Relaxed structures from a DFT study of MgZnO2 (Pmc21) with Hf on 3.12% of the Mg sites (6.6×10²⁰ cm⁻³); ordered alloy, periodic array of neutral dopants, at the undoped r2SCAN lattice

They can include metastable forms, forms that only their symmetry keeps from distorting, and reference structures, such as a clean host or a free molecule. Many lattices were held, and may come from another functional.

A doped cell (1 Hf, 31 Mg, 64 O and 32 Zn atoms), relaxed in r2SCAN on the undoped crystal's lattice:
128
Lattice="6.5291 0 10.3053 6.5291 0 -10.3053 6.5291 11.228 0" pbc="T T T"
Mg 9.807 4.669 -7.714
Zn 11.421 7.462 -7.704
Zn 8.221 1.894 -7.604
Mg 13.058 10.204 -7.629
O 6.529 0.909 -7.237
O 8.166 3.769 -7.14
O 9.788 6.529 -7.111
O 11.403 9.352 -7.132
Mg 9.81 0.942 -5.152
Mg 6.529 0.952 -5.192
Zn 11.432 3.75 -5.155
Zn 8.165 3.764 -5.132
Mg 9.793 6.571 -5.143
Mg 13.058 6.568 -5.141
Zn 11.409 9.345 -5.133
Zn 14.707 9.345 -5.133
O 4.895 1.854 -4.61
O 8.163 1.854 -4.61
O 8.161 7.476 -4.558
O 11.426 7.468 -4.553
O 13.058 10.315 -4.59
O 6.529 4.705 -4.547
O 9.802 4.697 -4.543
O 9.784 10.308 -4.548
Zn 4.912 1.872 -2.609
Zn 8.146 1.872 -2.609
Zn 11.353 1.9 -2.612
Mg 6.529 4.663 -2.578
Mg 9.789 4.668 -2.578
Mg 13.058 4.665 -2.582
Zn 8.164 7.467 -2.576
Zn 11.429 7.476 -2.563
Zn 14.687 7.476 -2.563
Mg 9.799 10.262 -2.585
Mg 13.058 10.27 -2.606
Mg 16.318 10.262 -2.585
O 3.272 0.91 -1.975
O 6.529 0.912 -1.995
O 9.787 0.91 -1.975
O 4.896 3.749 -2.004
O 8.163 3.749 -2.004
O 11.428 3.748 -1.979
O 6.529 6.531 -1.964
O 9.793 6.528 -1.956
O 13.058 6.521 -1.954
O 8.16 9.369 -1.979
O 11.43 9.368 -1.997
O 14.686 9.368 -1.997
Mg 3.344 0.944 -0.016
Mg 9.714 0.944 -0.016
Mg 6.529 0.957 -0.022
Zn 4.914 3.755 -0.013
Zn 8.144 3.755 -0.013
Zn 11.401 3.849 -0.009
Zn 14.715 3.849 -0.009
Mg 6.529 6.569 0.003
Mg 9.791 6.571 0.011
Mg 13.058 6.584 0.012
Mg 16.326 6.571 0.011
Zn 8.249 9.299 -0.015
Zn 17.867 9.299 -0.015
Zn 11.443 9.354 -0.008
Zn 14.673 9.354 -0.008
Hf 13.058 0.951 0.096
O 1.664 1.865 0.592
O 4.917 1.876 0.583
O 8.141 1.876 0.583
O 11.394 1.865 0.592
O 3.283 4.702 0.62
O 6.529 4.707 0.609
O 9.775 4.702 0.62
O 13.058 4.697 0.623
O 4.901 7.469 0.605
O 8.157 7.469 0.605
O 11.421 7.477 0.591
O 14.696 7.477 0.591
O 6.529 10.3 0.649
O 9.798 10.324 0.608
O 13.058 10.321 0.596
O 16.319 10.324 0.608
Zn 4.919 1.878 2.57
Zn 8.139 1.878 2.57
Mg 6.529 4.661 2.579
Mg 9.78 4.669 2.592
Mg 13.058 4.673 2.599
Zn 8.166 7.462 2.602
Zn 11.427 7.483 2.585
Zn 14.689 7.483 2.585
Mg 9.807 10.262 2.582
Mg 13.058 10.27 2.565
Mg 16.309 10.262 2.582
Zn 11.366 1.894 2.701
O 3.291 0.907 3.18
O 6.529 0.909 3.171
O 9.767 0.907 3.18
O 4.901 3.752 3.167
O 8.157 3.752 3.167
O 11.421 3.769 3.166
O 6.529 6.526 3.194
O 9.799 6.529 3.194
O 13.058 6.536 3.189
O 8.184 9.352 3.173
O 11.434 9.366 3.161
O 14.682 9.366 3.161
Mg 6.529 0.949 5.126
Zn 8.155 3.75 5.15
Zn 11.428 9.352 5.143
Zn 14.688 9.352 5.143
Mg 9.778 0.942 5.154
Zn 11.422 3.764 5.173
Mg 9.794 6.571 5.163
Mg 13.058 6.577 5.157
O 4.91 1.853 5.745
O 8.148 1.853 5.745
O 11.426 7.476 5.747
O 6.529 4.696 5.763
O 9.786 4.697 5.762
O 8.161 7.468 5.753
O 9.803 10.308 5.758
O 13.058 10.319 5.753
Zn 8.234 1.9 7.693
Mg 9.798 4.668 7.727
Zn 11.423 7.467 7.729
Mg 13.058 10.212 7.69
O 8.159 3.748 8.326
O 9.794 6.528 8.349
O 11.427 9.369 8.327
O 6.529 0.877 8.438
